Simulation summary

Formula, Case, Method, Remark, (+1/0) charge transition level above the Si VBM [eV], "EC − Et (+1/0, Si) [eV]", "Trap energy ET − EV for the +1/0 transition, with respect to the a-SiO2 valence band [eV]", Trap level (+1/0) below EC of a-SiO2 [eV]
Si dangling bond (backed by two Si and one O) near the interface of SiO2 on Si(001) under 1.5% biaxial tension, 0.8 angstroms inside the silicon from interface 2, HSE06, one site in one model; this method failed its lab check, 0.45, 0.43, 4.73, 2.74